Computed values

PBEsol predicts that BGaIn₄P₆ (space group C222, orthorhombic) has an effective mass of electrons of 0.10 m₀.
DD-PBE0 predicts that MgRbSb (space group P4/nmm, tetragonal) (at p = 0.5 GPa) has a theoretical lowest direct band-gap energy E_dir of 1.907 eV.
LC-ωPBE gives B3N2P (space group C222) a theoretical lowest direct band-gap energy E_dir of 7.506 eV.
LDA gives Cl₄HgTi₂ (space group C2/m, monoclinic) an average volume per atom of 22.4 Å³/atom.
r²SCAN-L gives CuGaHf (space group P6̄m2, hexagonal) an average volume per atom of 16.1 Å³/atom.
r²SCAN+D3(BJ) gives AsSeF (space group P21/m) a theoretical band gap Eg of 1.89 eV.
r²SCAN predicts that CdSTe₃Zn₃ (space group Amm2, orthorhombic) has an average volume per atom of 27.7 Å³/atom.
r²SCAN gives TaNbCo6 (space group Fm-3m) a unit-cell edge length a of 7.202 Å, a calculated density of 11.16 g/cm3, a mean NN distance of 2.546 Å, a minimum first-shell coordination distance d_min of Nb of 2.546 Å and a maximum distance from Nb to its first-shell neighbors of 2.546 Å.